Simulation summary

Formula  Symmetry  Case  Method  Remark  Result
Rh  Fm-3m  random substitution of rhodium by tin, 5.8 per 100 lattice sites, atoms at rest, averaged over directions  LDA + Kubo-Greenwood on PBEsol geometries  -  residual resistivity 21.0 μΩ cm; residual resistivity per defect concentration 3.6 μΩ cm per % of sites
RhAl  Pm-3m  randomly placed Si atoms on Al sites, 11.8 per 100 lattice sites, or 24% of the Al sites, atoms at rest, averaged over directions  r2SCAN + Kubo-Greenwood on PBEsol geometries  over 15% unsure, as the sampled cells differ; the extrapolation to zero broadening is over 20% unsure; a cell changed shape, which a film might not allow  residual resistivity 12.6 μΩ cm; residual resistivity per defect concentration 1.1 μΩ cm per % of sites
TiN  Fm-3m  randomly placed Cu atoms on Ti sites, 12.0 per 100 lattice sites, or 24% of the Ti sites, atoms at rest, averaged over directions  r2SCAN + Kubo-Greenwood on PBEsol geometries  -  residual resistivity 257 μΩ cm; residual resistivity per defect concentration 21 μΩ cm per % of sites
amorphous Ti30Al45C25  -  melt-quenched, atoms at rest  LDA + Kubo-Greenwood on PBEsol geometries  the same calculation in r2SCAN missed its lab check on glasses; some light atoms bonded to each other; a learned potential made the glass  residual resistivity 179 μΩ cm